DFT results

Formula, Space group, Case, Functional, Result
rock salt zinc oxide, "Fm3̄m, No. 225", -0.5% [001] uniaxial strain, LDA, softest optical mode frequency at q = 0 (negative if unstable) 237.1 1/cm
Ti₃STe₅, "P3m1, No. 156", lattice parameters set to Hf₃STe₅ values, r2SCAN+rVV10, softest optical mode frequency at q = 0 (negative if unstable) 15.03 1/cm
Co₄Mn₃Fe, "Im3̄m, No. 229", -, SevenNet-l3i5 (machine-learned potential), softest optical mode frequency at q = 0 (negative if unstable) -109.5 1/cm
HfMo2Si6, C222, -, PET-OMat-S (machine-learned potential), softest optical mode frequency at q = 0 (negative if unstable) 129.7 1/cm
SiGeO₄, "P1, No. 1", pressure: 2 GPa, HSE, softest optical mode frequency at q = 0 (negative if unstable) 66.30 1/cm
MoNi₂, "Fd3̄m, No. 227", -, EAM (force field), softest optical mode frequency at q = 0 (negative if unstable) 64.58 1/cm
CdHOBr, "P6₃mc, No. 186", -, r2SCAN+D3(BJ), softest optical mode frequency at q = 0 (negative if unstable) 35.69 1/cm; mean clamped-ion dielectric constant 3.838; zero-frequency electronic refractive index (directional average) 1.959; linear birefringence (e-ray index minus o-ray index) -0.060
LaNiIn3, I-4m2, -, LDA, softest optical mode frequency at q = 0 (negative if unstable) -34.83 1/cm
vanadium diselenide, "P6₃mc, No. 186", -, rVV10, softest optical mode frequency at q = 0 (negative if unstable) 23.73 1/cm
Ca₂NiAuN, "P4/mmm, No. 123", -, HSE, softest optical mode frequency at q = 0 (negative if unstable) 43.18 1/cm
Hg₂SnSiAs₄, "I4̄, No. 82", biaxially strained by +2% in the (001) plane, r²SCAN, softest optical mode frequency at q = 0 (negative if unstable) 24.07 1/cm
LaPdGeP, "P4/nmm, No. 129", -, GGA-PBEsol, softest optical mode frequency at q = 0 (negative if unstable) 57.90 1/cm; phonon-limited basal-plane resistivity at 300 K 35.09 uOhm cm; c-axis resistivity due to electron-phonon scattering at 300 K 109.8 uOhm cm; dimensionless electron–phonon coupling λel-ph 0.480; electronic MFP λe (T = 300 K) 4.079 nm